First-principles data

At the r2SCAN+rVV10 level, C₂H₃CuN₄S (P2₁/c) shows a shear modulus of elasticity of 13.5 GPa, a tensile modulus of 34.7 GPa, a lateral contraction ratio ν of 0.29, a density of 2.63 g/cm3, a bulk modulus (K) of 25.2 GPa and a universal anisotropy index A^U of 3.1.
According to r2SCAN+rVV10, La₄SbAsSe₂ (P2/m) has a shear modulus of elasticity of 38.6 GPa, a tensile modulus of 97.6 GPa, a lateral contraction ratio ν of 0.26, a density of 6.27 g/cm3, a bulk modulus (K) of 68.9 GPa and a universal anisotropy index A^U of 1.7.
According to r2SCAN meta-GGA, intermetallic Ti₅Fe₃ (P4/mmm) has a shear modulus of elasticity of 83.0 GPa, a tensile modulus of 212 GPa, a lateral contraction ratio ν of 0.28, a density of 6.16 g/cm3, a bulk modulus (K) of 160 GPa and a universal anisotropy index A^U of 0.34.
According to r2SCAN meta-GGA, CoMo₂S₄ (cobalt molybdenum sulfide) (C2/c) has a shear modulus of elasticity of 63.2 GPa, a tensile modulus of 157 GPa, a lateral contraction ratio ν of 0.25, a density of 5.59 g/cm3, a bulk modulus (K) of 100 GPa and a universal anisotropy index A^U of 0.64.
At the r2SCAN meta-GGA level, intermetallic LaTiIr₂Zn (I4̄m2) shows a shear modulus of elasticity of 27.1 GPa, a tensile modulus of 76.4 GPa, a lateral contraction ratio ν of 0.41, a density of 11 g/cm3, a bulk modulus (K) of 137 GPa and a universal anisotropy index A^U of 0.80.
At the r2SCAN meta-GGA level, Ag2CuSbS4 (I-42m) shows a shear modulus of elasticity of 17.7 GPa, a tensile modulus of 48.5 GPa, a lateral contraction ratio ν of 0.37, a density of 4.91 g/cm3, a bulk modulus (K) of 61.0 GPa and a universal anisotropy index A^U of 0.91.
At the r2SCAN meta-GGA level, LaYZn₂Ge₂ (lanthanum yttrium zinc germanide) (P6₃/mmc) shows a shear modulus of elasticity of 57.9 GPa, a tensile modulus of 140 GPa, a lateral contraction ratio ν of 0.21, a density of 6.46 g/cm3, a bulk modulus (K) of 79.1 GPa and a universal anisotropy index A^U of 0.27.
At the r2SCAN meta-GGA level, Ba₂Au₄InSi₃ (barium gold indium silicide) (P4̄m2) shows a shear modulus of elasticity of 31.9 GPa, a tensile modulus of 84.5 GPa, a lateral contraction ratio ν of 0.32, a density of 9.34 g/cm3, a bulk modulus (K) of 80.1 GPa and a universal anisotropy index A^U of 0.30.
According to r2SCAN meta-GGA, stannite CuZn2InS4 (I-42m) has a shear modulus of elasticity of 31.4 GPa, a tensile modulus of 82.7 GPa, a lateral contraction ratio ν of 0.32, a density of 4.46 g/cm3, a bulk modulus (K) of 76.2 GPa and a universal anisotropy index A^U of 0.97.
According to r2SCAN meta-GGA, BaRh6Ge4 (P-6m2) has a shear modulus of elasticity of 74.4 GPa, a tensile modulus of 195 GPa, a lateral contraction ratio ν of 0.31, a density of 9.79 g/cm3, a bulk modulus (K) of 169 GPa and a universal anisotropy index A^U of 0.13.
According to r2SCAN meta-GGA, intermetallic ScAuAl (P6̄2m) has a shear modulus of elasticity of 34.4 GPa, a tensile modulus of 94.0 GPa, a lateral contraction ratio ν of 0.37, a density of 8.07 g/cm3, a bulk modulus (K) of 115 GPa and a universal anisotropy index A^U of 19.
In the lab, BaMoO3 (cubic perovskite, Pm-3m) shows a shear modulus of 94 GPa. In the lab, BaMoO3 (perovskite type, Pm-3m) shows a density of 7.079 g/cm³ (X-ray cell volume). According to r2SCAN+U, BaMoO₃ (barium molybdenum oxide) (C222₁) has a shear modulus of elasticity of 47.9 GPa, a tensile modulus of 124 GPa, a lateral contraction ratio ν of 0.29, a density of 6.48 g/cm3, a bulk modulus (K) of 95.7 GPa and a universal anisotropy index A^U of 0.24.